Calculated properties

compound  space group  functional  result
monoclinic RbCuHgCl4  No. 11  r2SCAN+rVV10  Bader partial charge averaged over Rb sites 0.88 e; Bader partial charge averaged over Cu sites 0.72 e; Bader partial charge averaged over Hg sites 0.79 e; Bader partial charge averaged over Cl sites -0.60 e
Rb4Mg3F10  I4/mmm  r2SCAN  Bader partial charge averaged over Rb sites 0.89 e; Bader partial charge averaged over Mg sites 1.80 e; Bader partial charge averaged over F sites -0.90 e
Ba6Sb2AsBr3  C2/m  r2SCAN+rVV10  Bader partial charge averaged over Ba sites 1.36 e; Bader partial charge averaged over Sb sites -1.84 e; Bader partial charge averaged over As sites -1.88 e; Bader partial charge averaged over Br sites -0.87 e
tetragonal Sr2Pt3AuSi4  No. 115  r2SCAN  Bader partial charge averaged over Sr sites 1.40 e; Bader partial charge averaged over Pt sites -1.56 e; Bader partial charge averaged over Au sites -0.88 e; Bader partial charge averaged over Si sites 0.69 e
rhombohedral SrCa8As6  No. 148  r2SCAN+rVV10  Bader partial charge averaged over Sr sites 1.41 e; Bader partial charge averaged over Ca sites 1.40 e; Bader partial charge averaged over As sites -2.10 e
orthorhombic Ba2Ag4Sn5  No. 71  r2SCAN  Bader partial charge averaged over Ba sites 1.24 e; Bader partial charge averaged over Ag sites -0.34 e; Bader partial charge averaged over Sn sites -0.23 e
L12-ordered Mn3Ir  -  r2SCAN  Bader partial charge averaged over Mn sites 0.52 e; Bader partial charge averaged over Ir sites -1.55 e
tetragonal La5PS4  No. 139  r2SCAN+rVV10  Bader partial charge averaged over La sites 1.61 e; Bader partial charge averaged over P sites -1.81 e; Bader partial charge averaged over S sites -1.56 e